Compound & Space group & Case & Functional & Remark & Result \\
\hline
α-quartz silicon(IV) oxide & - & C substituting for O neighboring Ge substituting for Si, charge 0, spin 1, about C1 symmetry, nucleus: C with 1 Si at 1.79 Å and 1 Ge at 1.85 Å, part of the defect and with the most spin & r2SCAN on HSE06 geometries & - & Voronoi spin population of the atom 1.725 electrons \\
diamond cubic elemental silicon & - & Nb in an interstitial position, spin-polarized, total moment 3 μB at charge state +2 and 2 μB at charge state +1 & DD-r2SCAN & such values missed their lab check & vertical PL energy, conduction band electron captured by the defect at q = +2 0.87 eV; vertical optical ionization energy, electron to the conduction band, initial charge state +1 1.02 eV; vertical emission energy for radiative hole capture at charge state +1 0.13 eV; vertical photoionisation energy for hole release from charge state +2 0.28 eV \\
molybdenum adatom on iron (100) & - & - & r2SCAN+rVV10 & this method missed its lab check on metal adatoms & adsorption energy referenced to the isolated gas-phase atom (negative if bound) -3.667 eV \\
amorphous Si3N4 with 4.3 NH2 and 4.3 NH per nm² & - & reaction Ru(tmm)(CO)3 → Ru(tmm)(CO)2* + CO (Ru(tmm)(CO)3 = tricarbonyl(trimethylenemethane)ruthenium) at a full inhibitor layer of acetic acid (bound by AcOH + NH2* → C2H3O2* + NH3; 4.3 per nm²), 1.16 nm² cell & HSE06-D3(BJ)//r2SCAN+rVV10 & not checked against measurements; a spectator ligand has slipped on or left its metal; from a constrained structure, not a true saddle; its edge-sharing tetrahedra may be unusually reactive; one patch of a glass that a learned potential made; the constraint may raise the top; the slab has a lower form; the true top may be higher & apparent barrier (transition state vs. separated reactants) 1.81 eV; activation energy from the adsorbed state 2.48 eV; ΔETS, inhibited minus uninhibited surface, each at its best site 0.97 eV \\
a-InGaZnO₄ at a low density of 4.75 g/cm³ & - & In atom (bonded to 5 O; 3.90 Å from the defect) at an O vacancy holding one H (charge -1; as H on metal; the missing O was bonded to 1 Ga and 3 Zn; nearest metals Ga at 1.7 Å, Zn at 1.8 Å, Zn at 2.1 Å, Ga at 3.7 Å and In at 3.7 Å) & HSE06 on r2SCAN geometries & such values missed their lab check, which had only other elements; a learned potential made the glass; it may ionize in a larger cell; metals trap two of the electrons, and in HSE06 such forms are almost never as stable as charge +1 & ¹¹⁵In quadrupolar coupling constant C_Q -283 MHz \\
clean Mo(110) surface & - & reaction AlEt3 → AlEt2* + Et* (AlEt3 = triethylaluminium) at a full inhibitor layer of aniline (bound by aniline → C6H6N* + ½ H2; 2.6 per nm²), less one molecule per cell,, at a gas pressure of 10 Pa, in a 1.54 nm² simulation cell & transition-state theory on optB88-vdW//r2SCAN+rVV10 & not checked against measurements; an unconfirmed saddle; the product can fall back, so it assumes a further step that takes 1 s; with estimated vibrations & lg(r_net / s⁻¹) per site, competing pathways excluded, T = 150 °C -1.7; lg(r_net / s⁻¹) per site, competing pathways excluded, T = 250 °C -1.3; lg(r_net / s⁻¹) per site, competing pathways excluded, T = 350 °C -1.3 \\
gaseous RuH4 & - & name: ruthenium tetrahydride & ωB97M-V without VV10//ωB97X-D3(BJ) & not checked against measurements & average static electronic dipole polarizability 6.00 Å3 \\
polar orthorhombic Hf₀.₂₅Zr₀.₇₅O₂ (S.G. 29, Pca21), 1.56% O site vacancies, uncompensated & - & σ = 0, one Zr₂₄Hf₈O₆₃ SQS supercell, coherent polarization reversal with polar/spacer layer exchange & HSE06 on r2SCAN+rVV10 geometries & - & calculated energy band gap (at the transition state) 2.27 eV \\
reaction Rh(MeCp)(chd)* → Rh(MeCp)* + chd* on Rh(211) & - & chd: 1,3-cyclohexadiene & r2SCAN+rVV10//rev-vdW-DF2 & the same calculation in rev-vdW-DF2 missed its lab check; DFT didn't follow the whole path; the slab's lower magnetic state isn't used & Ea from the adsorbed reactant 0.11 eV; ETS − E(gas-phase reactant) -3.59 eV \\
3C-SiC & F-43m & Au on Si's site & r2SCAN with HSE06 band edges & a further charge may be stable & highest stable charge state 1 e; lowest value of q among the stable charge states -1 e \\
YCuIn & P-62m & r2SCAN structure & r2SCAN + spin-orbit coupling & - & product of bulk resistivity and electron mean free path for current along a, with constant mean free path 38.5 ×10⁻¹⁶ Ω m²; product of bulk resistivity and electron mean free path for current along c, with constant mean free path 9.88 ×10⁻¹⁶ Ω m²; ρλ (constant λ, from direction-averaged σ) 19.6 ×10⁻¹⁶ Ω m² \\
gaseous MnO3 & - & name: manganese trioxide & PBE0-D3(BJ)//ωB97X-D3(BJ) & not checked against measurements & electron affinity at the fixed neutral geometry 3.40 eV; electron affinity (adiabatic) 3.45 eV \\
bcc Mo(110) / 4 atomic planes of Mo2N (fcc metal with ordered N in half of its octahedral holes)(001) / bcc Mo(110) junction & - & bottom/middle/top, surface cell ratio 8:3:8, ε_max = 3.2%, in-plane rotation of close-packed rows between adjacent crystals 8° (lower interface), 8° (upper interface) & LAK + Landauer transport & the same calculation in r2SCAN missed its lab check on sharp joins of pure metals; an idealized interface; a layer is distorted or partly rebuilt; a lower structure may exist & RA product 2.62 fΩ m²; average electron reflection coefficient 74.5 %; Landauer G/A 0.2847 ×10¹⁵ S/m² \\
TiCl₄ adsorbed on a bare RuO₂(110) slab & - & molecularly adsorbed at 0.85 per nm² & rev-vdW-DF2 & at best metastable, as a reacted form is lower in r2SCAN+rVV10 & shortest Cl-Ru bond length between adsorbate and surface 2.52 Å \\
cleavage of CH₃N(CH₂)CH₃* into N(CH₃)₂* and CH₂* on γ-TiAl(110) terminated by Al & - & - & rev-vdW-DF2 & this method missed its lab check & Ea from the adsorbed reactant 0.79 eV \\
copper & Fm-3m & Al_Cu + N_i defect complex, 108 atoms in the defect-free supercell & PBEsol on rescaled r2SCAN geometries & not checked against measurements & maximum binding energy among the configurations examined (attraction positive) 0.346 eV \\
La/Al co-doped SrTiO₃ perovskite (1 La replacing Sr and 1 Al replacing Ti per 4 f.u.) & - & energetically most favorable arrangement found, (001) epilayer at +3% biaxial strain, P1 space group, pseudocubic frame with a ≤ b & PBEsol on r2SCAN+rVV10 geometries & this method missed its lab check; for one orientation of the dopants & electronic dielectric constant along a 5.49; ε∞ along b 5.47; cc component of the high-frequency dielectric tensor ε∞ 5.66 \\
hafnium(IV) oxide & Pca2₁ & Si substituting for Hf neighboring H in an interstitial position, charge state +1, C1 symmetry & PBEsol at r2SCAN's lattice & - & hydrogen–oxygen bond distance in the defect center 1.003 Å; d(H···O) from the defect H to the closest acceptor it faces 1.713 Å; average Si–O bond length over 5 bonds to the defect Si 1.829 Å \\
isolated neutral Si–Pb diatomic system & - & b = 0 trajectory on the lowest electronic state found, as a function of relative translational energy & scalar-relativistic Hartree-Fock & not checked against measurements; lacks spin-orbit coupling, which matters here & turning-point distance for a collision energy of 1 eV 2.043 Å; turning-point distance for a collision energy of 3 eV 1.918 Å; turning-point distance for a collision energy of 10 eV 1.657 Å; turning-point distance for a collision energy of 30 eV 1.378 Å; turning-point distance for a collision energy of 100 eV 1.080 Å \\
MgO & Fm-3m & Cr on Mg's site, in its lowest form at each charge & hybrid DFT (HSE06) & not checked against measurements & defect relaxation volume for q = 0 3.0 Å3 \\
a-In–Ga–Zn–O with cation ratio In:Ga:Zn = 10:1:1 & - & O atom (bonded to 3 In at 2.06 to 2.19 Å), quenched sample no. 2, free of defects & HSE06 on r2SCAN geometries & such values missed their lab check; a learned potential made the glass & nuclear quadrupole coupling constant C_Q of ¹⁷O 6.13 MHz \\
AlMe3 adsorbed on InP(100)-(2×2), ending in P dimers with one H each & - & coverage 0.72 per nm², intact & r2SCAN+rVV10 & at best metastable, as a reacted form is lower in r2SCAN+rVV10 & net Bader charge of the adsorbate -0.02 e; vacuum energy level shift on adsorption 0.40 eV \\
AlN(10-10) fully covered with Al–NH₂ and N–H groups (one adsorbate per top-layer Al or N) & - & band of the scissor of NH2 bonded to Al (6 modes per cell), 0.9 nm² per periodic cell & rev-vdW-DF2 & - & harmonic vibrational frequency (intensity-weighted average) 1518 cm^-1 \\
RuAl & Pm-3m & slip by [001] on (110) & DFT (r2SCAN) & not checked against measurements; this method probably overstates the magnetism & γus (normal relaxation only) 1130 mJ/m²; normalized displacement at the GSFE curve maximum, with atoms relaxed only normal to the fault plane 0.5; τ_max (relaxed only along the normal) 17.10 GPa \\